First-principles data

PET-OMAD-S (machine-learned potential) predicts that the magnesium gallium oxide MgGa2O4 (Pnma) (+1.12% shear strain between [100] and [010]) has an elastic strain energy of 0.207 meV/atom and a shear stress of 0.614 GPa. DFT-PBEsol predicts that the Ti-Ru-Au compound Ti4RuAu (P4/mmm) (+3.6% uniaxial strain along [001], other dimensions held) (remark: doubtful) has an elastic strain energy of 10.70 meV/atom. MACE-MPA-0 (machine-learned potential) predicts that the Ir-Mn compound IrMn7 (Fm-3m) (+1% uniaxial strain along [001]) has an elastic strain energy of 0.488 meV/atom and a σ_uniaxial (tensile > 0) of 1.373 GPa. PET-MAD-S 1.6+D3(BJ) (machine-learned potential) predicts that BAl6P2As5 (Imm2) (+1% biaxial strain in the (001) plane, other dimensions held) has an elastic strain energy of 2.243 meV/atom and an avg. in-plane stress (+ = tension) of 1.707 GPa.